DFT-r2SCAN run on Lu2Si2S7 (C2/m) finished: ΔE_f = -1.32 eV atom⁻¹